First-principles data

SrLa5Ni2N6 (space group P4mm) was studied in r2SCAN meta-GGA, where its cell volume per atom equals 18 A^3/atom. MgMo2O4 (space group Fd-3m) was studied in HSE06 hybrid DFT, where its maximum magnetic moment on an individual atom equals 1.58 Bohr magnetons and its magnetic polarization J equals 0.00 T.